First-principles data

Crystal, Theory, Remark, Result
P4/nmm BiOCl(001) on P4/nmm BiOBr(001), r²SCAN+rVV10, -, W_sep 0.380 J/m²; shortest film–substrate distance 3.64 Å; interface dipole barrier 0.0913 eV
Zn(0001) on YOF(0001) (rhombohedral oxyfluoride structure), r²SCAN+rVV10, this method failed a lab check: a work of adhesion's change between two substrates, "W_sep 0.390 J/m²; effective work of adhesion min(W_sep, 2γ_metal) 0.389 J/m²; contact angle 109 deg"
Y2SiO5(001)–Fe(110) interface, r²SCAN+rVV10, this method failed a lab check: a work of adhesion's change between two substrates, "W_sep 1.36 J/m²; effective work of adhesion min(W_sep, 2γ_metal) 1.36 J/m²; contact angle 122 deg"
P-3m1 SiTe2(0001) on R-3m RbYS2(10-14), r²SCAN+rVV10, this method failed a lab check: work of separation, W_sep 0.287 J/m²